First-principles data

Within r2SCAN+rVV10, the reaction Ge-O + NH3 → Ge-NH2 + H-O of one molecule with one Ge-O bond in glassy GeO2 (one typical site, d(Ge–O) = 1.77 Å, ∠Ge–O–Ge = 113°, attacked Ge coordination 4 O, leaving O coordination 2 Ge, molecule not yet present) (remark: a learned potential made the glass) is found to have a Bader charge of the attacked Ge of 2.48 e and a Bader charge of the leaving O of -1.23 e.

The reaction Ge-Se + H2 → Ge-H + H-Se of one molecule with one Ge-Se bond in glassy GeSe (at one 2.4 Å bond picked as typical, with the attacked Ge bonded to 2 Se and 2 Ge, and the leaving Se to 2 Ge at an angle of 96° to the bond, before the molecule comes) was studied in r2SCAN+rVV10 (remark: a learned potential made the glass), where its Bader charge of the attacked Ge equals 0.44 e and its Bader charge of the leaving Se equals -0.52 e.

The reaction Ge-Se + H2O → Ge-OH + H-Se of one molecule with one Ge-Se bond in amorphous GeSe2 (at one 2.4 Å bond picked for a low product, with the attacked Ge bonded to 4 Se, and the leaving Se to 1 Se and 1 Ge at an angle of 108° to the bond, before the molecule comes) was studied in r2SCAN+rVV10 (remark: a learned potential made the glass), where its Bader charge of the attacked Ge equals 0.94 e and its Bader charge of the leaving Se equals -0.17 e.

Within r2SCAN+rVV10, the reaction Ge-S + NH3 → Ge-NH2 + H-S of one molecule with one Ge-S bond in amorphous GeS2 (at one 2.15 Å bond picked for a low transition state, with the attacked Ge bonded to 3 S, and the leaving S to 2 Ge at an angle of 105° to the bond, before the molecule comes) (remark: a learned potential made the glass) is found to have a Bader charge of the attacked Ge of 1.31 e and a Bader charge of the leaving S of -0.62 e.